Simulation summary

Co-Ru-Rh compound CoRuRh6 (P4/mmm, #123)
functional: r²SCAN
Co 3d PDOS per atom integrated over occupied states: 7.6
centroid of the occupied Co 3d PDOS (E_F = 0): -2.78 eV
Ru 4d PDOS per atom integrated over occupied states: 7.1
centroid of the occupied Ru 4d PDOS (E_F = 0): -3.18 eV
Rh 4d PDOS per atom integrated over occupied states: 8.2
centroid of the occupied Rh 4d PDOS (E_F = 0): -3.13 eV

La2Rh4AlSi3 (lanthanum rhodium aluminum silicide) (P-4m2, #115)
functional: r²SCAN
La 5d PDOS per atom integrated over occupied states: 2.1
centroid of the occupied La 5d PDOS (E_F = 0): -2.80 eV
La 4f PDOS per atom integrated over occupied states: 0.2
centroid of the occupied La 4f PDOS (E_F = 0): -2.08 eV
Rh 4d PDOS per atom integrated over occupied states: 8.4
centroid of the occupied Rh 4d PDOS (E_F = 0): -3.03 eV